Computed values

Crystal	Case	Functional	Remark	log10[k(250 °C)/s⁻¹] for the adsorbed precursor state reacting
a-Si3N4 with 4.3 NH2/nm² and 4.3 NH/nm²	reaction Mo(CO)6 → MoC6O6(NH2)* (in which the surface's Si-N bond parts, with what it took from the surface in brackets) at a full inhibitor layer of benzenethiol (bound by PhSH + NH2* → C6H5S* + NH3; 3.4 per nm²), less one molecule per cell,, 1.16 nm² supercell, gas pressure 10 Pa	transition-state theory on rev-vdW-DF2//r2SCAN+rVV10	not checked against measurements; its edge-sharing tetrahedra may be unusually reactive; one patch of a glass that a learned potential made; the slab has a lower form; with estimated vibrations	-2.8
SiO2 (amorphous, dried, strained exposed Si, 1.4 free OH/nm²)	reaction Ru(tmm)(CO)3 → Ru(tmm)(CO)2* + CO (Ru(tmm)(CO)3 = tricarbonyl(trimethylenemethane)ruthenium) at a full inhibitor layer of aniline (bound by aniline → C6H6N* + H*; 1.4 per nm²), 1.45 nm² supercell, gas pressure 10 Pa	transition-state theory on optB88-vdW//r2SCAN+rVV10	not checked against measurements; an unconfirmed saddle; one patch of a glass that a learned potential made; the slab has a lower form; with estimated vibrations	-3.7